Computed values

When PtS6SnW (P3m1) (with the lattice vectors of VSnPtS6) is calculated with hybrid DFT (HSE06), the calculated band gap is 0.00 eV.